Formula	Symmetry	Case	Theory	Result
MoW₂	-	(101) slab, t_film ≈ 12 Å, surface ∥ parent {310}_cubic, outermost W → Cr	DFT (PBEsol)	work function 4.2 eV
Sc₄GeAsTe₂	P2/m, monoclinic	neutral scandium vacancy (VSc) (next to 2 As, 1 Ge and 3 Te), 32-atom supercell	r2SCAN meta-GGA	D(E) averaged from about 0.4 eV below to about 0.4 eV above E_F 0.198 states/eV per atom
Ga₄Pd₃PtSr₂	P4̄m2, tetragonal	neutral platinum on the gallium site (PtGa) (site 1 of 3), relative to the pure elements, supercell of 30 atoms	r2SCAN meta-GGA	formation enthalpy 0.3 eV
ZnMgSe₂	Cm, monoclinic	-	DFT (PBEsol)	electron effective mass m* 0.14 m0